{"formula": "an isolated pair of neutral Be and Tc atoms", "case": "lowest electronic state found, relative to the separate atoms", "xc": "scalar-relativistic CCSD(T)", "remark": "not checked against measurements", "interaction energy at a separation of 1.4 Å [eV]": 4.481, "interaction energy at a separation of 1.5 Å [eV]": 2.526, "interaction energy at a separation of 1.6 Å [eV]": 1.235, "interaction energy at a separation of 1.8 Å [eV]": 0.000}
{"formula": "isolated neutral P–Hg diatomic system", "case": "most stable electronic state found, E = 0 for the dissociated atoms", "xc": "scalar-relativistic CCSD(T)", "remark": "not checked against measurements", "interaction energy at a separation of 0.5 Å [eV]": 1723.5, "interaction energy at a separation of 0.6 Å [eV]": 969.3, "interaction energy at a separation of 0.7 Å [eV]": 582.4, "interaction energy at a separation of 0.8 Å [eV]": 358.8, "interaction energy at a separation of 0.9 Å [eV]": 222.1, "interaction energy at a separation of 1 Å [eV]": 138.7}
{"formula": "isolated neutral P–Mo diatomic system", "case": "most stable electronic state found, E = 0 for the dissociated atoms", "xc": "scalar-relativistic PBE0", "remark": "not checked against measurements", "interaction energy at a separation of 1.1 Å [eV]": 68.05, "interaction energy at a separation of 1.2 Å [eV]": 42.81, "interaction energy at a separation of 1.3 Å [eV]": 26.62, "interaction energy at a separation of 1.4 Å [eV]": 15.67, "interaction energy at a separation of 1.5 Å [eV]": 8.427, "interaction energy at a separation of 1.6 Å [eV]": 3.677}
{"formula": "isolated neutral Ni–Au diatomic system", "case": "most stable electronic state found, E = 0 for the dissociated atoms", "xc": "scalar-relativistic MP2", "remark": "not checked against measurements", "interaction energy at a separation of 0.9 Å [eV]": 268.0, "interaction energy at a separation of 1 Å [eV]": 165.0, "interaction energy at a separation of 1.1 Å [eV]": 103.6, "interaction energy at a separation of 1.2 Å [eV]": 64.79, "interaction energy at a separation of 1.3 Å [eV]": 40.69, "interaction energy at a separation of 1.4 Å [eV]": 24.83}
{"formula": "isolated neutral Fe–Hg diatomic system", "case": "most stable electronic state found, E = 0 for the dissociated atoms", "xc": "scalar-relativistic ωB97M-V", "remark": "not checked against measurements", "interaction energy at a separation of 2.4 Å [eV]": 0.538, "interaction energy at a separation of 2.6 Å [eV]": 0.213}
{"formula": "an isolated pair of neutral Tc atoms", "case": "lowest electronic state found, relative to the separate atoms", "xc": "scalar-relativistic PBE0", "remark": "not checked against measurements", "interaction energy at a separation of 0.7 Å [eV]": 894.1, "interaction energy at a separation of 0.8 Å [eV]": 523.3, "interaction energy at a separation of 0.9 Å [eV]": 303.4, "interaction energy at a separation of 1 Å [eV]": 177.5, "interaction energy at a separation of 1.1 Å [eV]": 104.3, "interaction energy at a separation of 1.2 Å [eV]": 60.33}
{"formula": "isolated neutral Cl–Ar diatomic system", "case": "most stable electronic state found, E = 0 for the dissociated atoms", "xc": "scalar-relativistic r2SCAN", "remark": "not checked against measurements", "interaction energy at a separation of 2.8 Å [eV]": 0.000, "interaction energy at a separation of 3 Å [eV]": -0.030}
{"formula": "an isolated pair of neutral Al and Rb atoms", "case": "lowest electronic state found, relative to the separate atoms", "xc": "scalar-relativistic LDA", "remark": "not checked against measurements", "interaction energy at a separation of 1.8 Å [eV]": 5.955, "interaction energy at a separation of 2 Å [eV]": 2.998, "interaction energy at a separation of 2.2 Å [eV]": 1.373, "interaction energy at a separation of 2.4 Å [eV]": 0.454, "interaction energy at a separation of 2.6 Å [eV]": -0.043, "interaction energy at a separation of 2.8 Å [eV]": -0.365}
{"formula": "isolated neutral Na–Ga diatomic system", "case": "most stable electronic state found, E = 0 for the dissociated atoms", "xc": "scalar-relativistic LDA", "remark": "not checked against measurements", "interaction energy at a separation of 1.6 Å [eV]": 5.109, "interaction energy at a separation of 1.8 Å [eV]": 2.519, "interaction energy at a separation of 2 Å [eV]": 0.926, "interaction energy at a separation of 2.2 Å [eV]": 0.017, "interaction energy at a separation of 2.4 Å [eV]": -0.459, "interaction energy at a separation of 2.6 Å [eV]": -0.828}
{"formula": "isolated neutral Na–Ca diatomic system", "case": "most stable electronic state found, E = 0 for the dissociated atoms", "xc": "scalar-relativistic Hartree-Fock", "remark": "not checked against measurements", "interaction energy at a separation of 0.4 Å [eV]": 1045.5, "interaction energy at a separation of 0.45 Å [eV]": 767.6, "interaction energy at a separation of 0.5 Å [eV]": 562.7, "interaction energy at a separation of 0.6 Å [eV]": 319.1, "interaction energy at a separation of 0.7 Å [eV]": 195.8, "interaction energy at a separation of 0.8 Å [eV]": 129.4}
{"formula": "isolated neutral Ne–Pt diatomic system", "case": "most stable electronic state found, E = 0 for the dissociated atoms", "xc": "scalar-relativistic MP2", "remark": "not checked against measurements", "interaction energy at a separation of 0.7 Å [eV]": 367.1, "interaction energy at a separation of 0.8 Å [eV]": 223.0}
{"formula": "isolated neutral B–Si diatomic system", "case": "most stable electronic state found, E = 0 for the dissociated atoms", "xc": "scalar-relativistic r2SCAN", "remark": "not checked against measurements", "interaction energy at a separation of 0.7 Å [eV]": 78.13, "interaction energy at a separation of 0.8 Å [eV]": 51.04, "interaction energy at a separation of 0.9 Å [eV]": 34.20, "interaction energy at a separation of 1 Å [eV]": 22.72, "interaction energy at a separation of 1.1 Å [eV]": 14.50, "interaction energy at a separation of 1.2 Å [eV]": 8.639}